Computed values

formula; space group; case; functional; remark; calculated VBM–CBM gap [eV]; measured
divanadium nitride; #141; -; WC; -; 0.00; -
diamond cubic Si; Fd-3m; (110) surface, 9.6 Å film, hydrogen-capped; PBEsol; -; 0.93; bulk Si (diamond structure, Fd-3m): band gap = 1.1 eV (0 K)
SnGeSi4; #156; -; HSE06@PBE; -; 0.73; -
InGa3C3; #187; -; PBEsol; -; 0.00; -
AlGa2B3N3P3; #189; -; LDA; -; 0.17; -
yttrium oxide chloride; -; two-dimensional (2D) nanosheet; HSE06@PBE; -; 6.73; -
SrCO3; Pnma; -; PBE0@PBE; -; 7.20; -
ordered Sn0.5Si0.5O2; #65; -; HSE06@PBE; -; 3.68; -
2H-germanium (0001); -; 13.2 Å film, hydrogen-capped; HSE03; -; 0.62; -
CeSi; Pnma; -; PBEsol; -; 0.00; band gap = 0 eV (FeB type, a metal, no gap)
hafnium(IV) oxide; -; slab cut parallel to the (010) plane, about 8 Å thick, with Zr for the outermost Hf; PBEsol; -; 2.06; -
In2SeS; R3m; -; PBE+rVV10L; -; 0.46; -
Hf2TiSiO8; #119; -; GW (G0W0@PBE); -; 6.12; -
CrCo2 (100); #139; 9.8 Å film; PBEsol; doubtful; 0.00; -
Li2AgAlN2 (100); #31; 9.7 Å film; HSE06@PBE; doubtful: the cells may differ in a second way, such as a distortion that only some of them made, so their differences needn't come from the stated change; 1.90; -
TaSnS2Se2; #6; two-dimensional (2D) nanosheet, 2 layers; r2SCAN+D3(BJ); -; 0.00; -